Calculated properties

SevenNet-0 (machine-learned potential) run on SrAl2ZrO6 (space group P4/mmm) finished: ΔHf = -2.94 eV atom⁻¹
r2SCAN run on Cl6 Hf1 Pb1 (space group Pmma) (remark: doubtful: it includes the strain energy of another functional's geometry) finished: ΔHf = -1.48 eV atom⁻¹
r²SCAN+rVV10 run on ordered MoS1.25Se0.75 (space group Pm), Pm configuration, 35% heteroatomic pairs (remark: doubtful: it includes the strain energy of another functional's geometry) finished: ΔHf = -0.93 eV atom⁻¹
AM05 run on B3P2Sb (space group P3m1) finished: ΔHf = -0.04 eV atom⁻¹
PET-OMat-S (machine-learned potential) run on Cs2 Cu1 I6 Mn1 (space group P-3m1) finished: ΔHf = -0.91 eV atom⁻¹
SCAN run on α-NiS finished: ΔHf = -0.35 eV atom⁻¹ [experiment: formation enthalpy -92.8 kJ/mol, or -0.481 eV/atom (NiAs type, 298 K)]
BLYP run on Co1 Si1 W1 (space group P3112) finished: ΔHf = 0.09 eV atom⁻¹
rev-vdW-DF2 run on Re1 Ta1 Te4 (space group P-6m2) finished: ΔHf = -0.07 eV atom⁻¹
PBE run on Co1 Lu2 O6 Zr1 (space group Fm-3m) finished: ΔHf = -2.31 eV atom⁻¹
LDA run on Tl2InCl3 (space group Cmmm) (remark: doubtful: it includes the strain energy of another functional's geometry) finished: ΔHf = -0.97 eV atom⁻¹
r2SCAN run on Cd1 Pd1 (space group Pm-3m) finished: ΔHf = -0.45 eV atom⁻¹
PBE run on Ag1 Al1 Co2 (space group P-6m2) finished: ΔHf = 0.10 eV atom⁻¹